Calculated properties

- Ta2MoGa [No. 225]: PET-OMat-S (machine-learned potential) lowest optical phonon at the zone centre (negative if imaginary) 92.86 cm⁻¹
- ZrGeSi2O8 [No. 44]: rigid-ion Morse (force field) lowest optical phonon at the zone centre (negative if imaginary) -249.8 cm⁻¹
- NiCu2Al [F-43m], at 1.5 GPa: PET-MAD-S 1.6 (machine-learned potential) lowest optical phonon at the zone centre (negative if imaginary) 179.2 cm⁻¹
- zinc blende ZnS [No. 216], +2% uniaxial strain along [111]: PBEsol lowest optical phonon at the zone centre (negative if imaginary) 270.6 cm⁻¹
- WMoSe4 [No. 187]: rVV10 lowest optical phonon at the zone centre (negative if imaginary) 22.44 cm⁻¹
- hexagonal Y2O3 [No. 164], +1.5% shear strain between [11-20] and [0001]: PBEsol lowest optical phonon at the zone centre (negative if imaginary) 139.7 cm⁻¹, mean electronic relative permittivity 4.503; vs observed: unstrained Y2O3 (Ia-3): electronic permittivity 3.7 (from n squared)
- SrIn2As2 [P63/mmc], -3.6% uniaxial strain along [11-20]: r2SCAN lowest optical phonon at the zone centre (negative if imaginary) 32.40 cm⁻¹
- AgCu3O2 [No. 166]: r2SCAN+rVV10 lowest optical phonon at the zone centre (negative if imaginary) 81.16 cm⁻¹
- TaAl [P4/mmm], +2% uniaxial strain along [001], other dimensions held: PBEsol lowest optical phonon at the zone centre (negative if imaginary) 204.9 cm⁻¹
- HfZr2NbO8 [Pmm2]: CHGNet 0.3.0 (machine-learned potential) lowest optical phonon at the zone centre (negative if imaginary) -76.56 cm⁻¹
- Rb2AgInF6 [No. 225], on the lattice of Cs2AgInF6: PBEsol lowest optical phonon at the zone centre (negative if imaginary) -60.65 cm⁻¹, mean electronic relative permittivity 2.519, long-wavelength refractive index (mean over directions) 1.587, birefringence (extraordinary less ordinary index) 0.000
- TiWAl2 [No. 123]: PET-OMat-S (machine-learned potential) lowest optical phonon at the zone centre (negative if imaginary) 100.2 cm⁻¹
- BaSrZr2O6 [No. 225]: PBEsol lowest optical phonon at the zone centre (negative if imaginary) -145.2 cm⁻¹
- GaSb, -1.5% uniaxial strain along [111]: PET-OMAD-S (machine-learned potential) lowest optical phonon at the zone centre (negative if imaginary) 216.0 cm⁻¹
- Ta2NbWO8 [No. 44]: PET-MAD-S 1.6 (machine-learned potential) lowest optical phonon at the zone centre (negative if imaginary) 112.0 cm⁻¹
- Ga4P3As [No. 38]: r2SCAN lowest optical phonon at the zone centre (negative if imaginary) 72.81 cm⁻¹, mean electronic relative permittivity 9.819, long-wavelength refractive index (mean over directions) 3.134